Compound	Symmetry	Case	Method	Remark	Result
aqueous oxidation of the Si-Si bond of SiH-Si at a corner of a ten-atom cage cut from silicon and capped with H, as on a (111) face (a cluster model of silicon) by peracetic acid with HF	-	3 further explicit waters, etchant at 1 mol/L, its parts already together, multistep oxidation	ωB97M-V/C-PCM//B3LYP-D4	this method missed its lab check	Gibbs energy of the reactant complex relative to the separated reactants (25 °C) 35.9 kJ/mol; Gibbs energy of the intermediate relative to the separated reactants (adduct, 25 °C) 119.1 kJ/mol; Gibbs energy of the second transition state relative to the separated reactants (Si-O forms, Si-Si breaks, O-O breaks and H transfer, 25 °C) 134.5 kJ/mol; Gibbs energy of the product complex relative to the separated reactants (25 °C) -441.6 kJ/mol
hexagonal lanthanum oxide	No. 164	iridium atom occupying a lanthanum lattice site (IrLa)	DD-RSH-CAM	-	zero phonon line (hole capture at charge -1) 3.40 eV; relaxation energy (hole capture at charge -1) 1.16 eV; mean phonon energy (hole capture at charge -1) 66 meV; lower bound on the Huang Rhys factor (hole capture at charge -1) 17.8; classical barrier to nonradiative capture (hole capture at charge -1) 1.07 eV; emission peak if radiative (hole capture at charge -1) 2.24 eV
gallium antimonide	No. 216	under a constant hydrostatic tension of 2 GPa, in shear on (111) along [11-2], other stresses relaxed, stress and strain counted from the hydrostatic state	HSE06 on r2SCAN geometries	on a coarse k-mesh that may miss the band edges	band gap (at r2SCAN's highest stress) 0.00 eV
formation of 2 NH2* from N2H4* on Mo(110) at a precoverage of 7.1 CO nm⁻²	-	1.12 nm² cell	rev-vdW-DF2	this method missed its lab check on clean surfaces' barriers; any barrier to entering the layer is left out	energy of the transition state relative to the gas-phase reactant -1.63 eV
titanium trialuminide	No. 139	free-standing (112) slab, 2.97 nm thick,, D022 structure, 13 atomic layers	r2SCAN meta-GGA	not checked against measurements; magnetic here, unlike the bulk, perhaps spuriously	excess energy over the bulk crystal (0 K) 0.107 eV/atom; excess energy per nominal surface area (0 K) 1.62 J/m²
amorphous oxide of In and Zn in the atomic ratio 5:1	-	O atom (bonded to 4 In; 2.58 Å from the defect) at an O vacancy with one H 2.8 Å away (charge -1; as H on metal; the missing O was bonded to 3 In; the metals nearest to the vacant site are In at 1.5 Å, In at 1.9 Å, In at 2.3 Å, In at 2.8 Å and In at 3.4 Å)	LAK on r2SCAN geometries	such values missed their lab check; a learned potential made the glass; metals trap two of the electrons, and in HSE06 such forms are almost never as stable as charge +1	quadrupole coupling C_Q of ¹⁷O 2.96 MHz
gas-phase ion-pair formation e⁻ + AlMe3(NMe3) → AlMe2(NMe3)⁺ + CH3⁻ + e⁻	-	-	CCSD(T)//ωB97X-D3(BJ)	not checked against measurements	thermochemical threshold energy at 0 K 8.31 eV
short-circuited TiN(111)/Pca2_1-ZrO2(001)/TiN(111) heterostructure with each electrode terminated by its Ti plane	-	8 cation planes thick, rock-salt TiN strained to fit the film, abrupt single-domain model, polarization counted from cubic fluorite, with 1 O removed for each outermost cation at its top interface, polarized away from the top interface	PBEsol on r2SCAN+rVV10 geometries	not checked against measurements; a band edge is near the Fermi level in r2SCAN+rVV10, so carriers may spill into the film	out-of-plane electric field in the film (negative if it opposes the polarization) -3.8 MV/cm
anatase titanium dioxide	No. 141	scandium atom occupying a titanium lattice site (ScTi), charge 0, spin 1/2, about C2v symmetry, nucleus: O with 2 Ti at 2.09 Å and 1 Sc at 2.24 Å, with the most spin	HSE06 hybrid DFT	a lower, rearranged state exists	isotropic ¹⁷O hyperfine coupling a -48.9 MHz; axial ¹⁷O hyperfine coupling b (A∥ = a + 2b) -129 MHz; quadrupole coupling eQVzz/h of ¹⁷O -14.5 MHz; field-gradient asymmetry η 0.26; net spin on the atom (in its Voronoi cell) 0.883 electrons; net s spin on the atom (in its PAW sphere) 0.013 electrons
Ru(0001) with no preadsorbed species	-	band of the skeletal bend at CH bonded to two C and Ru (mixed with the skeletal bend at Ru bonded to five C and three Ru; bend of CH bonded to two C and Ru; the highest in wavenumber of 3 such; 2 modes per cell) at the reacting site after the step RuCp2 → Ru(C5H5)* + C5H5*, 1.0 nm² cell	rev-vdW-DF2	such values missed their lab check in r2SCAN+rVV10; the product may have lower forms	harmonic wavenumber (intensity-weighted mean) 805 cm-1
the reaction Ir(C2H4)2(acac)* → Ir(CH3C(O)CC(CH3)O)(C2H4)2* + H* on Ir(111) precovered with 11.2 Al per nm²	-	1.61 nm² cell, acac: acetylacetonate	optB88-vdW//rev-vdW-DF2	the same calculation in rev-vdW-DF2 missed its lab check on clean surfaces' barriers; the barrier may be too high, as the path starts above the reactants' lowest state; the surface itself rearranges; the search may have missed a lower arrangement of the layer	energy of the transition state relative to the gas-phase reactant -1.91 eV
polar orthorhombic (Pca21) Hf0.75Zr0.25O2 with Ba on 3.12% of the cation sites and compensating vacancies on 1.56% of the O sites	-	stress-free, one quasi-random Hf23Zr8BaO63 cell, uniform polarization reversal with oxygen crossing the cation planes, through Pbcm	r2SCAN+rVV10	-	volume per cation site (at the transition state) 32.93 Å³; calculated band gap (at the transition state) 4.09 eV